Computed values

Ir1 Ni1 Ta1 V1 (Pmmm)
functional: r²SCAN
ρλ along the worst axis: 12.0 ×10⁻¹⁶ Ω m²

Al1 Hf3 Pt12 (P4/mmm)
functional: r²SCAN
ε″ (interband, 0.5 eV): 22
ε″ (interband, 0.75 eV): 17
ε″ (interband, 1 eV): 16
ε″ (interband, 1.25 eV): 19
ε″ (interband, 1.5 eV): 22
ε″ (interband, 2 eV): 39

ThMn12-type ZrFe12 (I4/mmm)
functional: r²SCAN
saturation magnetic polarisation J_s: 2.10 T
spin polarization P at the Fermi energy: -41 %

As1 Ni3 O8 V1 (C2/m)
functional: r2SCAN+U
electron effective mass: 21.00 mₑ

Br6 K2 Mg1 Sn1 (P2_1/c)
functional: r2SCAN+rVV10
formation energy relative to the convex hull: 27 meV atom⁻¹
E_coh: 3.15 eV atom⁻¹
density ρ: 3.74 g cm⁻³
heat of formation with spin-orbit effects included: -1.542 eV atom⁻¹

Al4 C5 Ta2 (R-3m)
functional: r²SCAN
ε″ (interband, 0.5 eV): 28
ε″ (interband, 0.75 eV): 14
ε″ (interband, 1 eV): 8.2
ε″ (interband, 1.25 eV): 3.9
ε″ (interband, 1.5 eV): 2.9
ε″ (interband, 2 eV): 5.1

As2 Ir2 La1 (P4/nmm)
functional: r²SCAN
elastic constant C11: 235 GPa
elastic constant C12: 118 GPa
elastic constant C13: 130 GPa
elastic constant C33: 250 GPa
elastic constant C44: 75.1 GPa
elastic constant C66: 70.8 GPa

Ca2CePaP4 (P2/m)
functional: HSE
magnitude of the largest Ce magnetic moment within atomic spheres: 0.98 μB